Calculations on an O atom (in ClMoO2; bonded to Mo; accepting an H bond from O; one of 2 alike) of the adsorbed product of the step O-H* + MoO2Cl2 → O-MoO2Cl* + HCl on MgO(111) (hydroxylated, bridging OH: 13.1 nm⁻²) (adsorbed at a surface density of 1.09 × 10¹⁴ per cm²) with HSE06 ΔSCF on r2SCAN+rVV10 geometries (remark: not checked against measurements; the product may have lower forms; less sure, as electrons probably drifted into a level that the hole pulls down) yield a ΔE_B(O 1s) relative to Mo-bonded O in MoO2Cl2 gas of -5.13 eV.